First-principles data

GFN1-xTB (tight binding) run on Ga2Al2AsP2Sb in Pm finished: isotropic shear modulus μ (Hill approximation) = 30.62 GPa, E_VRH = 79.58 GPa, maximum phonon frequency at Γ (simulation cell) = 406.4 cm⁻¹, ν (Hill average) = 0.299, empirical Vickers hardness estimate = 4.624 GPa, polycrystalline longitudinal sound velocity = 5.139 km/s
PET-OMat-S (machine-learned potential) run on HgMgS2 in P63mc finished: isotropic shear modulus μ (Hill approximation) = 17.95 GPa, E_VRH = 48.33 GPa, elastic stiffness coefficient c11 = 78.22 GPa, elastic stiffness coefficient c12 = 44.80 GPa, elastic stiffness coefficient c13 = 34.98 GPa, elastic stiffness coefficient c33 = 86.19 GPa